Calculated properties

Within PBEsol, cesium lithium aluminum chloride (Cs₂LiAlCl₆) (Fm3̄m) (+0.75% biaxial strain parallel to (111)) is found to have an E_strain of 0.477 meV atom⁻¹ and an average in-plane stress (σxx + σyy)/2 (tensile > 0) of 0.403 GPa.
Within r²SCAN+rVV10, silver copper aluminum oxide (AgCuAl₂O₄) (P6̄m2) (-1.2% biaxial strain parallel to (0001)) is found to have an E_strain of 3.753 meV atom⁻¹ and an average in-plane stress (σxx + σyy)/2 (tensile > 0) of -4.962 GPa.